DFT results

decomposition of surface-bound RuO4 to surface-bound RuO3 and oxygen adatom on Ru(10-11) | harmonic transition-state theory on optB88-vdW//rev-vdW-DF2 (remark: the same calculation in rev-vdW-DF2 missed its lab check on barriers; it probably has a faster way to split) | log10 of the rate constant of the forward reaction in s⁻¹ at 200 °C: 11.1 | log10 of the rate constant of the forward reaction in s⁻¹ at 300 °C: 11.3 | log10 of the rate constant of the forward reaction in s⁻¹ at 400 °C: 11.5 | base-10 logarithm of the per-site reverse rate constant in s⁻¹ at 300 °C and unit coverages: 7.9 | reactive sticking coefficient at 300 °C (log10): 0.0
fragmentation of Ta(CH3CH(CH2)CH3)Cl4 into TaCl4 and CH3CH(CH2)CH3 (all adsorbed) on the aluminum-terminated (110) facet of Al3Ta | harmonic transition-state theory on rev-vdW-DF2 (remark: this method missed its lab check on barriers) | log10 of the rate constant of the forward reaction in s⁻¹ at 200 °C: 7.9 | log10 of the rate constant of the forward reaction in s⁻¹ at 300 °C: 8.8 | log10 of the rate constant of the forward reaction in s⁻¹ at 400 °C: 9.4
reaction Mo((CH3)3CN)2(N(CH3)2)2* → Mo(CH3C(CH2)(CH3)N)((CH3)3CN)(N(CH3)2)2* + H* on Mo(110) precovered with 14.3 Zn per nm², 1.75 nm² cell | harmonic transition-state theory on optB88-vdW//rev-vdW-DF2 (remark: the same calculation in rev-vdW-DF2 missed its lab check on clean surfaces' barriers; may be too fast, as any rise to the separated fragments isn't counted) | log10 of the rate constant of the forward reaction in s⁻¹ at 200 °C: -5.9 | log10 of the rate constant of the forward reaction in s⁻¹ at 300 °C: -2.7 | log10 of the rate constant of the forward reaction in s⁻¹ at 400 °C: -0.4 | reactive sticking coefficient at 300 °C (log10): -13.1
step from cyclo[CCCH2CHCHCHCH2CH]* and O* (initial state) to cyclo[CCCH2CHCHCCH2CH]* and OH* (final state) on the Rh(111) facet | harmonic transition-state theory on RPBE//rev-vdW-DF2 | common logarithm of the rate constant of the forward reaction in s⁻¹ per site, at 200 °C and unit coverages: -1.7 | common logarithm of the rate constant of the forward reaction in s⁻¹ per site, at 300 °C and unit coverages: 1.0 | common logarithm of the rate constant of the forward reaction in s⁻¹ per site, at 400 °C and unit coverages: 2.8 | base-10 logarithm of the per-site reverse rate constant in s⁻¹ at 300 °C and unit coverages: 3.9